crystal; case; theory; remark; gallium-71 quadrupolar coupling C_Q [MHz]; quadrupolar asymmetry parameter η_Q
amorphous In-Ga-Zn oxide (In:Ga:Zn = 1:3:2); "Ga atom (neighbours O at 1.83, 1.93, 1.95 and 2.01 Å; H at 1.81 Å; nearest metal Zn at 2.89 Å; 1.81 Å from the defect) at an O vacancy holding two H (charge +2; as one H on metal and a hydroxyl; the missing O was bonded to 2 In and 1 Ga; nearest metals Ga at 1.9 Å, In at 2.1 Å, In at 2.2 Å, Ga at 3.2 Å and Ga at 3.2 Å)"; DFT (r2SCAN); "such values missed their lab check; a learned potential made the glass"; 7.3; 0.69